DFT results

- a-GaZnO (Ga:Zn = 1:5), O atom (bonded to 1 Ga and 3 Zn; 3.96 Å from the defect) at an O vacancy (charge +2; the missing O was bonded to 4 Zn; nearest metals Zn at 2.1 Å, Zn at 2.6 Å, Zn at 2.7 Å, Zn at 2.8 Å and Zn at 3.4 Å): DFT (r2SCAN) (remark: such values missed their lab check; a learned potential made the glass) quadrupole coupling C_Q of ¹⁷O 2.55 MHz, field-gradient asymmetry η 0.79
- hydrolysis of the Ge–Si bond in the SiGe cluster model Ge(OH)F2-SiH3 by H2O in aqueous solution, 3 additional explicit water molecules, pure water, associative mechanism: ωB97M-V/SMD//B3LYP-D4 (remark: this method missed its lab check; the change with temperature is unreliable; ωB97M-V's barriers for Ge and SiGe are far above those from measured etch rates) Gibbs energy barrier at 80 °C (largest rise from the reactants or any minimum reached first) 204.0 kJ/mol, log10 of the Eyring rate per bond in s⁻¹ (80 °C, in pure water) -17.3, Gibbs energy barrier at 160 °C (largest rise from the reactants or any minimum reached first) 217.7 kJ/mol, log10 of the Eyring rate per bond in s⁻¹ (160 °C, in pure water) -13.3
- baddeleyite-type hafnium dioxide, Si-Si pair (Si_Hf–Si_Hf), μ_tot(q = -2) = 0 μB, μ_tot(q = -3) = 1 μB, q = -2 in a metastable atomic configuration: HISS (remark: one charge is never the lowest (negative U); the pair isn't bound at some charges; this method missed its lab check) transition level above valence band (-2/-3) 6.23 eV, transition level below conduction band (-2/-3) 0.35 eV
- corundum (aluminium oxide), Tc substitutional on Al, spin state with total moment 1 μB for defect charge -1 and 0 μB for defect charge -2: DD-r2SCAN mass-weighted displacement ΔQ between the charge states (-1/-2) 1.52 amu^½ Å, largest displacement of an atom between the charge states (-1/-2) 0.10 Å